{"compound": "interface of In0.4375Ga0.5625P with In0.125Ga0.875P grown on In0.4375Ga0.5625P(001)", "method": "HSE06+SOC", "electron barrier from the first layer into the second [eV]": -0.0514, "hole barrier from the first layer into the second [eV]": -0.135, "calculated first layer's gap [eV]": 1.99, "calculated second layer's gap [eV]": 1.81}
{"compound": "AlAs0.3125Sb0.6875/In0.125Ga0.875As0.125Sb0.875 on InP(001)", "method": "HSE06+SOC", "electron barrier from the first layer into the second [eV]": -0.137, "hole barrier from the first layer into the second [eV]": -0.669, "calculated first layer's gap [eV]": 1.32, "calculated second layer's gap [eV]": 0.517}
{"compound": "interface of Zn0.5Mg0.5S0.625Se0.375 with Zn0.875Mg0.125Se0.625Te0.375 grown on GaAs(001)", "method": "HSE06+SOC", "electron barrier from the first layer into the second [eV]": -0.0438, "hole barrier from the first layer into the second [eV]": -1.35, "calculated first layer's gap [eV]": 3.33, "calculated second layer's gap [eV]": 1.93}
{"compound": "interface of In0.8125Ga0.1875Sb with In0.8125Al0.1875Sb grown on In0.8125Ga0.1875Sb(001)", "method": "HSE06+SOC", "electron barrier from the first layer into the second [eV]": 0.256, "hole barrier from the first layer into the second [eV]": 0.0840, "calculated first layer's gap [eV]": 0.0865, "calculated second layer's gap [eV]": 0.427}